First-principles data

K2IrCl5·H2O in Pnma by DFT-r2SCAN => average net Bader charge per K atom 0.88 e, average net Bader charge per Ir atom 1.12 e, average net Bader charge per O atom -1.16 e, average net Bader charge per H atom 0.62 e, average net Bader charge per Cl atom -0.59 e
Na2CaNpO4 in P2/m by r2SCAN shifted to the HSE06 gap => photon energy at which the direct absorption coefficient reaches 1 μm⁻¹ 3.58 eV, calculated absorption threshold measured from the band-gap energy 0.51 eV, photon energy at which the direct absorption coefficient reaches 10 μm⁻¹ 3.67 eV, linear absorption coefficient (direct transitions, 589 nm) 0.00 per μm, η_max of an ideal 0.5 μm thick solar cell (direct transitions only) 1.1 %
La8GeSe7 in Fm-3m by r2SCAN+rVV10 => wavelength at the reflectance minimum 740 nm, R at the reflectance dip 22 %
MnRhCuGa in F-43m by DFT-r2SCAN => optical reflectivity R at 450 nm 51 %, optical reflectivity R at 550 nm 51 %, optical reflectivity R at 633 nm 49 %, optical reflectivity R at 650 nm 50 %
Sr2NiAgAs2 in P-6m2 by DFT-r2SCAN => L* value 64, a* value 3, CIELAB b* (+ yellow, − blue) -4, CIELAB chroma C* 5
In2Te3 in Imm2 by r2SCAN+rVV10 => hole effective mass along a 0.27 m0, hole effective mass along [001] 1.1 m0, hole effective mass along the b axis 8.1 m0; vs measured: In2Te3 (F-43m): hole mass 1.23 m_e (300 K); In2Te3 (α, F-43m): hole mass 1.23 m_e (334 K, Hall effect)
Zr4AuC2P in P-6m2 by DFT-r2SCAN => imaginary part of the dielectric constant due to interband transitions at 3 eV 15, imaginary part of the dielectric constant due to interband transitions at 5 eV 8.5
CsNiPu2S4 in Cmcm by DFT-r2SCAN => unscreened plasma frequency 0.99 eV, RMS Fermi velocity 1.63 ×10⁵ m/s, bulk resistivity × electron mean free path 87.2 ×10⁻¹⁶ Ω m², minimum plasma frequency 0.56 eV, ħω_p (max) 1.22 eV, ρλ product along the best axis 55.2 ×10⁻¹⁶ Ω m²
Y2PtAgGa4 in Amm2 by DFT-r2SCAN => calculated E_g (with SOC) 0.00 eV
AgBr2Cl6 in C2/c by r2SCAN+rVV10 => average net Bader charge per Ag atom 0.83 e, average net Bader charge per Br atom 0.23 e, average net Bader charge per Cl atom -0.22 e
PdAu6 in P4/mmm by DFT-r2SCAN => average net Bader charge per Pd atom 0.10 e, average net Bader charge per Au atom -0.02 e
La2MgPdO6 in P2_1/c by DFT-r2SCAN => electron band mass 1.90 m0